Computed values

Compound	Case	Method	Remark	E_vac − E_CBM(bulk) averaged over both faces [eV]
slab model of the orthorhombic Pbcn Hf0.5Zr0.5O2 (101) surface (free-standing, 8 cation layers)	indices in the a, b, c = 4.9, 5.7, 5.2 Å setting, Hf/Zr alternating plane by plane, after adsorption of 3 H2O per side per 41 Å² cell	r2SCAN+rVV10	not checked against measurements; sensitive to the arrangement of H; the k-mesh can miss a band edge	1.22